First-principles data

Task: estimate the harmonic transition-state theory on rev-vdW-DF2 result for HCOOH* → HCOO* + H* on Rh(211) precovered with 2.8 CH2CHCH2/nm² (cell cross-section 1.07 nm^2) (remark: this method missed its lab check on clean surfaces' barriers; any barrier to entering the layer is left out).
Answer: log10 of the reaction probability per collision from the gas (300 °C, if the layer doesn't block it) -0.1

Task: estimate the harmonic transition-state theory on rev-vdW-DF2 result for the reaction CH3OH* → CH2OH* + H* on Ir(211) precovered with 1.8 CH2CHCH2 per nm² (1.09 nm² cell) (remark: this method missed its lab check on clean surfaces' barriers; any barrier to entering the layer is left out).
Answer: log10 of the reaction probability per collision from the gas (300 °C, if the layer doesn't block it) -1.3

Task: estimate the harmonic transition-state theory on optB88-vdW//rev-vdW-DF2 result for the elementary step CH3CH2OH* → CH3CHOH* + H* on O-covered Mo(110) with 10.7 preadsorbed O atoms per nm² (cell cross-section 1.12 nm^2) (remark: the same calculation in rev-vdW-DF2 missed its lab check on clean surfaces' barriers; the layer has a lower arrangement that the search missed; any barrier to entering the layer is left out).
Answer: log10 of the reaction probability per collision from the gas (300 °C, if the layer doesn't block it) -4.7

Q: What does harmonic transition-state theory on rev-vdW-DF2 give for the reaction ScCp3* → Sc(cyclo[CCHCHCHCH])Cp2* + H* on Al/Sc-terminated Al3Sc(111) precovered with 2.5 (Cp) per nm² (cell cross-section 2.03 nm^2) (remark: this method missed its lab check on clean surfaces' barriers; the surface itself rearranges; any barrier to entering the layer is left out; only an estimate, as no saddle converged; may be too fast, as any rise to the separated fragments isn't counted)?
A: The log10 of the reaction probability per collision from the gas (300 °C, if the layer doesn't block it) is -3.4.